Relaxed structures from a DFT study of Al on Ga's site next to Ca on Ga's site in Ga2O3 (C2/m); on the Ga site with 6 O at a mean 2.00 Å and the Ga site with 6 O at a mean 2.00 Å

They can include metastable forms, forms that only their symmetry keeps from distorting, and reference structures, such as a clean host or a free molecule. Many lattices were held, and may come from another functional. Learned potentials proposed many of the starting structures, and made any amorphous part.

A supercell with the defect (1 Al, 1 Ca, 66 Ga and 102 O atoms, charge +1, net moment 2 μB), relaxed in HSE06:
170
Lattice="-3.3507 -4.5598 -11.2842 -1.3888 -12.1593 5.641 -10.8679 6.0797 -5.6454" pbc="T T T"
Ga -13.513 1.511 -15.264
O -13.041 -4.566 -13.495
O -13.055 -1.517 -13.493
O -13.032 1.53 -13.497
Ga -10.163 -0.007 -12.958
Ga -10.174 -3.052 -12.94
O -9.181 -4.577 -12.657
O -9.192 -1.532 -12.641
Ga -13.405 -6.081 -12.34
Ga -13.387 -3.04 -12.343
Ga -13.373 0.01 -12.337
O -11.521 -3.038 -11.651
O -11.497 0 -11.652
O -11.506 -6.096 -11.649
O -5.384 -4.57 -11.642
O -7.424 -6.091 -10.966
O -13.583 -7.606 -10.934
O -13.581 -4.562 -10.939
O -7.45 -3.066 -10.899
O -13.565 -1.516 -10.928
Ga -11.716 -10.668 -10.272
Ga -11.717 -4.535 -10.26
Ga -11.721 -7.598 -10.237
Ga -5.54 -6.09 -10.234
Ga -5.555 -3.056 -10.235
Ga -11.683 -1.515 -10.232
Ga -11.686 1.523 -10.23
O -9.807 -4.514 -9.964
Ga -8.84 -9.166 -9.862
O -3.644 -6.087 -9.896
O -9.776 -1.526 -9.89
O -9.778 1.51 -9.923
O -9.763 -7.595 -9.822
Ga -8.835 -6.026 -9.83
Ga -8.776 -3.032 -9.574
Ga -8.804 -0.005 -9.597
O -12.032 -12.17 -9.084
O -12.066 -9.152 -9.138
O -12.058 -6.044 -9.121
O -5.927 -4.587 -9.071
O -12.027 -3.037 -9.071
O -5.896 -1.545 -9.062
O -12.026 0.003 -9.077
O -11.995 3.055 -9.077
O -5.956 -7.594 -9.034
O -8.284 -9.408 -8.057
O -8.379 -5.701 -7.996
O -8.35 -12.217 -7.818
O -8.377 -3.018 -7.787
O -8.319 0.021 -7.838
Ga -11.68 -9.147 -7.352
Ga -5.45 -13.681 -7.301
Ga -5.419 -10.65 -7.299
Ga -5.351 -7.593 -7.276
Ga -11.655 -6.046 -7.337
Ga -5.426 -4.546 -7.305
Ga -11.542 -3.047 -7.306
Ga -5.439 -1.517 -7.291
Ga -11.574 0.002 -7.302
Ga -11.552 3.042 -7.302
O -10.563 -10.613 -7.066
O -10.793 -7.605 -7.136
O -4.444 -12.17 -7.027
O -4.415 -9.14 -7.032
O -4.411 -6.048 -7.028
O -10.51 -4.587 -7.038
O -4.443 -3.034 -7.012
O -10.587 -1.512 -6.999
O -10.581 1.517 -7.005
O -10.574 4.563 -7.016
Ga -8.672 -13.735 -6.67
Ca -8.715 -7.586 -6.696
Ga -2.541 -3.038 -6.68
Ga -8.676 -1.474 -6.678
Ga -8.667 1.535 -6.68
Ga -8.688 -10.785 -6.565
Al -8.681 -4.404 -6.56
O -6.818 -4.534 -6.071
O -6.777 -13.698 -5.99
O -6.769 -10.662 -6.022
O -12.928 -9.141 -5.988
O -12.926 -6.043 -5.992
O -6.779 -1.513 -5.995
O -6.772 1.522 -6
O -6.623 -7.593 -5.938
O -8.814 -5.838 -5.261
O -2.697 -4.561 -5.283
O -8.849 -3.022 -5.275
O -2.689 -1.514 -5.282
O -8.834 0.009 -5.272
O -8.83 3.035 -5.28
O -8.834 -12.223 -5.238
O -8.806 -9.304 -5.231
Ga -6.92 -12.188 -4.563
Ga -6.918 -9.132 -4.587
Ga -13.039 -7.592 -4.602
Ga -6.928 -6.071 -4.607
Ga -6.925 -3.016 -4.598
Ga -6.938 0.01 -4.591
Ga -6.941 3.033 -4.596
O -5.037 -15.217 -4.255
O -5.016 -12.179 -4.271
O -5.013 -9.136 -4.255
O -11.095 -7.586 -4.326
O -5.022 -6.071 -4.262
O -11.181 -4.53 -4.278
O -5.019 -3.032 -4.279
O -11.18 -1.496 -4.258
O -5.03 -0.001 -4.264
O -11.169 1.531 -4.253
Ga -4.04 -13.7 -3.972
Ga -4.034 -10.656 -3.973
Ga -10.166 -9.14 -3.979
Ga -4.043 -7.603 -3.994
Ga -10.159 -6.031 -3.992
Ga -4.036 -4.558 -3.999
Ga -10.195 -3.017 -3.972
Ga -4.029 -1.513 -4
Ga -10.172 0.011 -3.976
Ga -10.155 3.041 -3.98
O -7.232 -4.533 -3.456
O -7.237 -10.663 -3.428
O -7.318 -7.593 -3.448
O -7.285 -1.517 -3.442
O -7.282 1.517 -3.429
O -3.563 -13.683 -2.203
O -3.579 -10.649 -2.2
O -9.723 -9.12 -2.206
O -3.581 -7.606 -2.215
O -9.713 -6.064 -2.217
O -3.556 -4.561 -2.233
O -9.704 -3.036 -2.213
O -3.562 -1.525 -2.229
O -3.577 1.499 -2.206
Ga -6.815 -10.636 -1.65
Ga -6.831 -7.591 -1.676
Ga -6.826 -4.551 -1.685
Ga -6.834 -1.527 -1.678
O -5.836 -12.163 -1.361
O -5.838 -9.107 -1.375
O -5.834 -6.07 -1.382
O -11.97 -4.555 -1.377
O -5.832 -3.037 -1.332
Ga -3.925 -9.122 -1.053
Ga -10.055 -7.593 -1.07
Ga -3.911 -6.091 -1.087
Ga -10.059 -4.554 -1.058
Ga -3.895 -3.045 -1.106
Ga -3.91 -0.012 -1.072
Ga -3.933 -12.162 -1.038
O -2.027 -9.119 -0.371
O -8.176 -7.603 -0.381
O -2.042 -6.074 -0.355
O -8.153 -4.549 -0.375
O -2.027 -3.038 -0.348
O -10.236 -6.09 0.339
O -4.072 -4.55 0.298
O -4.102 -10.624 0.367
O -4.095 -7.589 0.369
Ga -2.218 -7.592 1.043
Ga -2.219 -10.627 1.055
Ga -2.197 -4.548 1.052
O -6.454 -6.126 1.323
O -6.424 -9.123 1.379
Ga -5.437 -10.639 1.661
Ga -5.424 -7.617 1.684
O -2.527 -12.162 2.206
O -2.564 -9.103 2.209
O -2.59 -6.048 2.22
Ga -2.081 -12.157 3.981
